DFT results

## TiV₃O₈ (space group P2/m, no. 10)
DFT-PBEsol results
volume: 10 Å³/atom

## GeSi₃ (space group Fmm2, no. 42), ε_[001] = -0.5%, uniaxial
Tersoff (force field) results
volume: 22 Å³/atom